{"compound": "monoclinic Mn16SnGe", "space_group": "#12", "method": "r2SCAN", "minimum first-shell distance around Ge [Å]": 2.564, "maximum first-shell bond length around germanium [Å]": 2.636}
{"compound": "monoclinic ZrTa3Pt2Ge4", "space_group": "#8", "method": "r2SCAN", "minimum first-shell distance around Ge [Å]": 2.394, "maximum first-shell bond length around germanium [Å]": 2.943}
{"compound": "La3Ru2Ge3", "space_group": "C2/m", "method": "r2SCAN", "minimum first-shell distance around Ge [Å]": 2.425, "maximum first-shell bond length around germanium [Å]": 3.744}
{"compound": "A15 Nb3Ge", "space_group": "#223", "system": "-1.5% isotropic strain within the (111) plane", "method": "r2SCAN", "remark": "doubtful: the cells may differ in a second way, such as a distortion that only some of them made, so their differences needn't come from the stated change", "minimum first-shell distance around Ge [Å]": 2.861, "maximum first-shell bond length around germanium [Å]": 2.869, "lattice strain perpendicular to the (111) planes [%]": 1.841}
{"compound": "monoclinic Ag6Ge2O7", "space_group": "#4", "method": "HSE06", "minimum first-shell distance around Ge [Å]": 1.733, "maximum first-shell bond length around germanium [Å]": 1.795}
{"compound": "monoclinic Cu4Zn2SnGeSe8", "space_group": "#5", "system": "at p = 1 GPa", "method": "HSE06", "minimum first-shell distance around Ge [Å]": 2.394, "maximum first-shell bond length around germanium [Å]": 2.395}
{"compound": "triclinic CaGe2O5", "space_group": "#2", "system": "at p = 3 GPa", "method": "HSE06", "remark": "doubtful: two programs disagree under PBEsol", "minimum first-shell distance around Ge [Å]": 1.738}
{"compound": "monoclinic Ba4Sr3MgGe4", "space_group": "#6", "method": "HSE06", "minimum first-shell distance around Ge [Å]": 2.914, "maximum first-shell bond length around germanium [Å]": 3.837}
{"compound": "monoclinic SnSi4Ge4C", "space_group": "#8", "method": "r2SCAN", "minimum first-shell distance around Ge [Å]": 2.362, "maximum first-shell bond length around germanium [Å]": 2.628}
{"compound": "monoclinic In4PbGe3Te4", "space_group": "#6", "method": "r²SCAN+D3(BJ)", "minimum first-shell distance around Ge [Å]": 2.476, "maximum first-shell bond length around germanium [Å]": 2.743}
{"compound": "monoclinic Ge2S2SeTe", "space_group": "#6", "method": "r²SCAN+D3(BJ)", "minimum first-shell distance around Ge [Å]": 2.358, "maximum first-shell bond length around germanium [Å]": 2.875}